gaseous MoCl5(NHtBu) (name: (tert-butylamido)pentachloromolybdenum) was studied in ωB97M-V//ωB97X-D3(BJ) (remark: not checked against measurements; the neutral has a lower form), where its first vertical ionization energy equals 9.96 eV.

gaseous P(NCO)3 (name: tris(isocyanato)phosphine) was studied in PBE0-D3(BJ)//ωB97X-D3(BJ) (remark: not checked against measurements), where its first vertical ionization energy equals 9.60 eV, its first adiabatic ionization energy equals 8.91 eV, its adiabatic EA equals 0.89 eV and its vertical detachment energy of the anion equals 3.43 eV.

gaseous MoBr(CO)3 (name: bromotricarbonylmolybdenum) was studied in r²SCAN-D4//ωB97X-D3(BJ) (remark: not checked against measurements), where its first vertical ionization energy equals 8.69 eV, its first adiabatic ionization energy equals 8.46 eV, its vertical first electron affinity equals 3.07 eV, its adiabatic EA equals 3.54 eV and its vertical detachment energy of the anion equals 3.79 eV.

Within B2GP-PLYP-D3(BJ)//ωB97X-D3(BJ), gaseous AgS (name: silver monosulfide) (remark: not checked against measurements) is found to have a first vertical ionization energy of 8.38 eV, a first adiabatic ionization energy of 8.34 eV, a vertical first electron affinity of 1.97 eV, an adiabatic EA of 1.98 eV and a vertical detachment energy of the anion of 1.99 eV.

Within r²SCAN-D4//ωB97X-D3(BJ), gaseous Ti(O)H (name: hydridooxotitanium) (remark: not checked against measurements) is found to have a first vertical ionization energy of 7.97 eV, a first adiabatic ionization energy of 7.57 eV, a vertical first electron affinity of 1.20 eV, an adiabatic EA of 1.29 eV and a vertical detachment energy of the anion of 1.31 eV.

gaseous Si(vinyl)2 (name: divinylsilicon) was studied in B2GP-PLYP-D3(BJ)//ωB97X-D3(BJ) (remark: not checked against measurements), where its first vertical ionization energy equals 8.09 eV, its first adiabatic ionization energy equals 7.57 eV, its vertical first electron affinity equals 0.71 eV, its adiabatic EA equals 0.90 eV and its vertical detachment energy of the anion equals 0.90 eV.

Within PBE0-D3(BJ)//ωB97X-D3(BJ), gaseous ZnMe2(NH3) (name: amminedimethylzinc) (remark: not checked against measurements) is found to have a first vertical ionization energy of 8.40 eV and a first adiabatic ionization energy of 7.57 eV.

Within PBE0-D3(BJ)//ωB97X-D3(BJ), gaseous PH2(tBu) (name: (tert-butyl)phosphine) is found to have a first vertical ionization energy of 9.05 eV.

gaseous CHF2Cl (name: chlorodifluoromethane) was studied in PBE0-D3(BJ)//ωB97X-D3(BJ), where its first vertical ionization energy equals 12.39 eV and its first adiabatic ionization energy equals 11.84 eV.

Within r²SCAN-D4//ωB97X-D3(BJ), gaseous Ag(N2) (name: (dinitrogen)silver) (remark: not checked against measurements) is found to have a first vertical ionization energy of 7.68 eV, a first adiabatic ionization energy of 7.10 eV, a vertical first electron affinity of 1.22 eV, an adiabatic EA of 1.23 eV and a vertical detachment energy of the anion of 1.24 eV.

Within CCSD(T)//ωB97X-D3(BJ), gaseous BMeCl (name: chloro(methyl)boron) (remark: not checked against measurements) is found to have a first vertical ionization energy of 8.03 eV, a vertical first electron affinity of 0.30 eV, an adiabatic EA of 0.70 eV and a vertical detachment energy of the anion of 1.22 eV.

Within ωB97M-V//ωB97X-D3(BJ), gaseous CuCl(OH2) (name: aquachlorocopper) (remark: not checked against measurements; unsure, as CCSD(T) disagrees; the double hybrid and the other functionals disagree) is found to have a first vertical ionization energy of 9.13 eV.

Within PBE0-D3(BJ)//ωB97X-D3(BJ), gaseous GeH2(iPr) (name: dihydrido(isopropyl)germanium) (remark: not checked against measurements) is found to have a first vertical ionization energy of 7.91 eV, a first adiabatic ionization energy of 7.05 eV, a vertical first electron affinity of 0.80 eV, an adiabatic EA of 1.43 eV and a vertical detachment energy of the anion of 1.90 eV.

Within B2GP-PLYP-D3(BJ)//ωB97X-D3(BJ), gaseous TaCl4(OiPr) (name: tetrachloro(isopropoxo)tantalum) (remark: not checked against measurements) is found to have a first vertical ionization energy of 10.70 eV, a first adiabatic ionization energy of 9.57 eV, a vertical first electron affinity of 1.63 eV, an adiabatic EA of 1.94 eV and a vertical detachment energy of the anion of 2.23 eV.

Within ωB97M-V//ωB97X-D3(BJ), gaseous Ir(acac)(CO)2 (name: (acetylacetonato)dicarbonyliridium) (remark: not checked against measurements) is found to have a first vertical ionization energy of 8.16 eV, a first adiabatic ionization energy of 7.90 eV, a vertical first electron affinity of 0.12 eV, an adiabatic EA of 0.44 eV and a vertical detachment energy of the anion of 0.69 eV.

Within CCSD(T)//ωB97X-D3(BJ), gaseous TiH4 (name: titanium tetrahydride) (remark: not checked against measurements) is found to have a first vertical ionization energy of 11.23 eV, an adiabatic ionization energy (rearranged cation) of 7.67 eV, a vertical first electron affinity of 1.32 eV, an adiabatic EA of 1.69 eV and a vertical detachment energy of the anion of 1.87 eV.

Within ωB97M-V//ωB97X-D3(BJ), gaseous GaMe(SH) (name: methyl(sulfanyl)gallium) (remark: not checked against measurements) is found to have a first vertical ionization energy of 7.64 eV, a first adiabatic ionization energy of 6.58 eV, a vertical first electron affinity of 1.17 eV, an adiabatic EA of 1.69 eV and a vertical detachment energy of the anion of 2.03 eV.

Within ωB97M-V//ωB97X-D3(BJ), gaseous SeBr4 (name: selenium tetrabromide) (remark: not checked against measurements) is found to have a first vertical ionization energy of 9.35 eV, an adiabatic ionization energy (rearranged cation) of 8.42 eV, a vertical first electron affinity of 2.52 eV, an adiabatic EA of 3.73 eV and a vertical detachment energy of the anion of 4.68 eV.

Within B2GP-PLYP-D3(BJ)//ωB97X-D3(BJ), gaseous InMe2(NSi2H6) (name: (disilylamido)dimethylindium) (remark: not checked against measurements) is found to have a first vertical ionization energy of 9.02 eV, a first adiabatic ionization energy of 8.24 eV, an adiabatic EA of 0.78 eV and a vertical detachment energy of the anion of 1.74 eV.

Within B2GP-PLYP-D3(BJ)//ωB97X-D3(BJ), gaseous B(NMe2)2 (name: bis(dimethylamido)boron) (remark: not checked against measurements) is found to have a first vertical ionization energy of 6.44 eV and a first adiabatic ionization energy of 4.85 eV.

Within PBE0-D3(BJ)//ωB97X-D3(BJ), gaseous In(tBu)3 (name: tris(tert-butyl)indium) (remark: not checked against measurements) is found to have a first vertical ionization energy of 7.28 eV, a first adiabatic ionization energy of 6.57 eV, an adiabatic EA of 0.67 eV and a vertical detachment energy of the anion of 1.21 eV.

gaseous WF2 (name: tungsten difluoride) was studied in B2GP-PLYP-D3(BJ)//ωB97X-D3(BJ) (remark: not checked against measurements; a ground state's spin is unsure), where its first vertical ionization energy equals 8.66 eV, its first adiabatic ionization energy equals 8.57 eV, its adiabatic EA equals 0.96 eV and its vertical detachment energy of the anion equals 1.38 eV.

Within ωB97M-V//ωB97X-D3(BJ), gaseous NbI4 (name: niobium tetraiodide) (remark: not checked against measurements; unsure, as CCSD(T) disagrees) is found to have a first vertical ionization energy of 7.41 eV and a first adiabatic ionization energy of 7.41 eV.

Within ωB97M-V//ωB97X-D3(BJ), gaseous Cu(NMe2) (name: (dimethylamido)copper) (remark: not checked against measurements) is found to have a first vertical ionization energy of 6.98 eV, a vertical first electron affinity of 0.69 eV, an adiabatic EA of 0.80 eV and a vertical detachment energy of the anion of 0.87 eV.

gaseous Si(NEtMe)(OMe)2 (name: (ethylmethylamido)dimethoxosilicon) was studied in r²SCAN-D4//ωB97X-D3(BJ) (remark: not checked against measurements), where its first vertical ionization energy equals 7.03 eV, its first adiabatic ionization energy equals 5.70 eV, its vertical first electron affinity equals 0.28 eV, its adiabatic EA equals 1.12 eV and its vertical detachment energy of the anion equals 1.91 eV.

Within r²SCAN-D4//ωB97X-D3(BJ), gaseous SnCl4(OMe2) (name: tetrachloro(dimethyl ether)tin) (remark: not checked against measurements) is found to have a first vertical ionization energy of 10.07 eV, an adiabatic ionization potential (cation consists of loosely bound fragments) of 9.41 eV, a vertical first electron affinity of 1.11 eV, an adiabatic electron affinity EA_ad (anion fragments into a weakly bound complex) of 2.43 eV and a vertical electron detachment energy of the weakly bound anionic fragment complex of 3.44 eV.

Within CCSD(T)//ωB97X-D3(BJ), gaseous CFClBr2 (name: dibromochlorofluoromethane) is found to have a first vertical ionization energy of 10.81 eV.

gaseous TaCl5(NCMe) (name: (acetonitrile)pentachlorotantalum) was studied in PBE0-D3(BJ)//ωB97X-D3(BJ) (remark: not checked against measurements), where its first vertical ionization energy equals 9.82 eV, its first adiabatic ionization energy equals 9.22 eV, its vertical first electron affinity equals 1.77 eV, its adiabatic EA equals 2.07 eV and its vertical detachment energy of the anion equals 2.36 eV.

gaseous RhCl2Br (name: bromodichlororhodium) was studied in CCSD(T)//ωB97X-D3(BJ) (remark: not checked against measurements; a ground state's spin is unsure), where its first vertical ionization energy equals 9.77 eV, its first adiabatic ionization energy equals 9.71 eV and its adiabatic EA equals 4.11 eV.

Within CCSD(T)//ωB97X-D3(BJ), gaseous GaH2(AsH3) (name: (arsine)dihydridogallium) (remark: not checked against measurements) is found to have a first vertical ionization energy of 6.79 eV, a first adiabatic ionization energy of 5.95 eV, a vertical first electron affinity of 0.60 eV, an adiabatic EA of 1.12 eV and a vertical detachment energy of the anion of 1.49 eV.

gaseous ICl2 (name: iodine dichloride) was studied in ωB97M-V//ωB97X-D3(BJ) (remark: not checked against measurements; spin-contaminated), where its first vertical ionization energy equals 10.14 eV.

gaseous ScI2(OH) (name: hydroxodiiodoscandium) was studied in r²SCAN-D4//ωB97X-D3(BJ) (remark: not checked against measurements), where its first vertical ionization energy equals 8.97 eV, its adiabatic ionization energy (rearranged cation) equals 8.75 eV and its adiabatic EA equals 1.57 eV.